First-principles data

gray As
functional: r2SCAN+D3(BJ)
remark: doubtful
DOS within ~0.4 eV of EF: 0.097 states/eV per atom

SiSn (space group P3m1)
functional: r2SCAN+D3(BJ)
DOS within ~0.4 eV of EF: 0.093 states/eV per atom